Calculated properties

Calculations on Sc2AlGaAs4 (P4/mmm) with GGA-PBE yield an atomic volume of 20.4 Å^3/atom.
With PET-OMAD-S (machine-learned potential), we obtain for ordered Ta₀.₅Nb₀.₅Al₅ (P312) (+2.25% equibiaxial strain in (0001)) an atomic volume of 16.4 Å^3/atom.